At the r2SCAN with HSE06 band edges level, N at the O position in orthorhombic PbZrO3 (on the 4f site with 2 Zr neighbours at a mean 2.05 Å) (remark: this method missed its lab check on levels) shows a zero-phonon line for electron capture in charge state 0 of 2.90 eV, a Franck-Condon shift d_FC for capture of an electron by a center of charge 0 of 0.84 eV, a mean energy of the phonons coupled to electron capture by a center of charge 0 of 44 meV, a lower-bound Huang-Rhys factor for capture of an electron by the defect with charge 0 of 18.9, a classical electron capture barrier for charge state 0 of 1.27 eV and a photoluminescence linewidth at 300 K for recombination of a conduction-band electron with the defect in charge state 0 of 0.54 eV.